Computed values

| Formula | System | Functional | Remark | Log10 of the rate constant of the reaction from the adsorbed state in s⁻¹ (250 °C) |
|---|---|---|---|---|
| amorphous SiO2 with 4.1 OH per nm² | reaction O-H* + RuO4 → O-RuO3(OH)* at a full inhibitor layer of trimethoxy(phenyl)silane (bound by SiPh(OMe)3 + H* → SiC8H11O2* + CH4O; 2.1 per nm²), 1.45 nm² cell, gas at 10 Pa | transition-state theory on optB88-vdW//r2SCAN+rVV10 | not checked against measurements; one patch of a glass that a learned potential made; the slab has a lower form; with estimated vibrations | -1.3 |